Q: What does rMS-RPBEl give for WTiSi2 in Imm2?
A: The density of states within about 0.2 eV of the Fermi level is 0.344 states/eV per atom and the mean Fermi velocity is 5.453 10⁵ m/s.

Task: estimate the WC result for ordered Ta₀.₈Nb₀.₂W in P4/mmm.
Answer: density of states within about 0.2 eV of the Fermi level 0.679 states/eV per atom

Task: estimate the LDA result for CaScCu₂Ge₂ in P-3m1.
Answer: density of states within about 0.2 eV of the Fermi level 0.387 states/eV per atom

Q: What does r2SCAN give for TiCoRuCu in F-43m?
A: The density of states within about 0.2 eV of the Fermi level is 0.969 states/eV per atom, the mean Fermi velocity is 2.360 10⁵ m/s, the spin polarisation near the Fermi level is -65.56 % and the largest spin moment on one atom is 1.444 μB.

Q: What does optB88-vdW give for HfTiSe₂Te₂ in P-3m1?
A: The density of states within about 0.2 eV of the Fermi level is 0.473 states/eV per atom, the shear modulus (Hill average) is 20.78 GPa, the Young's modulus (Hill average) is 51.37 GPa, the elastic constant C11 is 88.71 GPa, the elastic constant C12 is 18.87 GPa and the elastic constant C13 is 14.69 GPa.

Q: What does HISS give for L12 Pt₃Ga in Pm-3m?
A: The density of states within about 0.2 eV of the Fermi level is 0.494 states/eV per atom and the mean Fermi velocity is 4.320 10⁵ m/s.

Q: What does HSE06 give for In₂Au₃Sb₅ in R3m?
A: The density of states within about 0.2 eV of the Fermi level is 0.489 states/eV per atom.

Q: What does PBEsol give for CsCl-type nickel monoaluminide?
A: The density of states within about 0.2 eV of the Fermi level is 0.412 states/eV per atom, the mean Fermi velocity is 7.037 10⁵ m/s, the shear modulus (Hill average) is 79.48 GPa, the Young's modulus (Hill average) is 206.9 GPa, the elastic constant C11 is 225.2 GPa and the elastic constant C12 is 148.2 GPa.
Measurements on it find a shear modulus of 71.5 GPa (B2, 298 K), a Young's modulus of 188 GPa (polycrystal, 298 K), a C11 of 204.6 GPa (single crystal) and a C12 of 143 GPa (B2, single crystal, 298 K).